Sr2FeCrAsO3 in P4/nmm, Cr and Fe on each other's sites, charge: 0 | r²SCAN | ΔE for site exchange of a nearby atom pair 1.79 eV
Ga2S3 in Imm2, gallium–sulfur anti-site defect pair, charge: 0 | r²SCAN (remark: ends as another defect, in which an exchanged atom lies far from the site that it was given) | ΔE for site exchange of a nearby atom pair 4.26 eV
SnGe2Si in I-42d, germanium–silicon anti-site defect pair, charge: 0 | r²SCAN | ΔE for site exchange of a nearby atom pair 0.10 eV
Y3WB7 in Cmcm, tungsten–yttrium anti-site defect pair, charge: 0 | r²SCAN | ΔE for site exchange of a nearby atom pair 4.38 eV
LaNi3 in R-3m, lanthanum–nickel anti-site defect pair, charge: 0 | r²SCAN | ΔE for site exchange of a nearby atom pair 1.61 eV
h-BN in P63/mmc, B and N on each other's sites, charge: 0 | r2SCAN+rVV10 | ΔE for site exchange of a nearby atom pair 8.06 eV
ErSi in Cmcm, Er and Si on each other's sites, charge: 0 | r²SCAN | ΔE for site exchange of a nearby atom pair 5.03 eV
BaZnSiO4 in P63, silicon–zinc anti-site defect pair, charge: 0 | r²SCAN | ΔE for site exchange of a nearby atom pair 2.17 eV
Zr3Si in P42/n, silicon–zirconium anti-site defect pair, charge: 0 | r²SCAN | ΔE for site exchange of a nearby atom pair 2.98 eV
Ir6Sn5B2 in P-62m, boron–iridium anti-site defect pair, charge: 0 | r²SCAN | ΔE for site exchange of a nearby atom pair 2.86 eV
BaHI in P4/nmm, hydrogen–iodine anti-site defect pair, charge: 0 | r2SCAN+rVV10 (remark: ends as another defect, in which an exchanged atom lies far from the site that it was given) | ΔE for site exchange of a nearby atom pair 3.09 eV
Ti4Ga5Al in P4/m, aluminum–gallium anti-site defect pair, charge: 0 | r²SCAN | ΔE for site exchange of a nearby atom pair 0.04 eV
BiCuO3 in Pnma, Bi and Cu on each other's sites, charge: 0 | r²SCAN (remark: ends as another defect, in which an exchanged atom lies far from the site that it was given) | ΔE for site exchange of a nearby atom pair 2.14 eV
Y2NiPt3Si4 in P-4m2, Ni and Pt on each other's sites, charge: 0 | r²SCAN | ΔE for site exchange of a nearby atom pair -0.10 eV
3R-MoS2 in R3m, Mo and S on each other's sites, charge: 0 | r2SCAN+rVV10 (remark: ends as another defect, in which an exchanged atom lies far from the site that it was given) | ΔE for site exchange of a nearby atom pair 8.53 eV
LiBC in P63/mmc, boron–lithium anti-site defect pair, charge: 0 | r²SCAN (remark: ends as another defect, in which an exchanged atom lies far from the site that it was given) | ΔE for site exchange of a nearby atom pair 8.38 eV
YCu4Al8 in I4/mmm, aluminum–copper anti-site defect pair, charge: 0 | r²SCAN | ΔE for site exchange of a nearby atom pair 0.49 eV
YCuSb2 in P4/nmm, copper–antimony anti-site defect pair, charge: 0 | r²SCAN | ΔE for site exchange of a nearby atom pair 3.08 eV
Hf2Ti2C3 in C2/m, Hf and Ti on each other's sites, charge: 0 | r²SCAN | ΔE for site exchange of a nearby atom pair 0.50 eV
Y2ZnSe4 spinel, yttrium–zinc anti-site defect pair, charge: 0 | r2SCAN+rVV10 | ΔE for site exchange of a nearby atom pair 1.50 eV
SrMn2Sb2 in P-3m1, manganese–strontium anti-site defect pair, charge: 0 | r2SCAN+rVV10 | ΔE for site exchange of a nearby atom pair 2.96 eV
Cu7Ag in Fm-3m, silver–copper anti-site defect pair, charge: 0 | r²SCAN | ΔE for site exchange of a nearby atom pair -0.33 eV
Y4ScRu5 in P4/mmm, scandium–yttrium anti-site defect pair, charge: 0 | r²SCAN | ΔE for site exchange of a nearby atom pair 0.01 eV
Sc2O2S in P63/mmc, oxygen–sulfur anti-site defect pair, charge: 0 | r²SCAN | ΔE for site exchange of a nearby atom pair 3.56 eV